Computed values

Compound  Case  Functional  Remark  Energy of mixing from WTe2 and WSe2 as such sheets [meV/atom]
W4TeSe7  two-dimensional (2D) nanosheet  r2SCAN meta-GGA  doubtful: it includes the strain energy of another functional's geometry  -2.848
W3Te5Se  sheet  DFT (PBEsol)  doubtful: the cell and its end members may not have kept one structure  7.253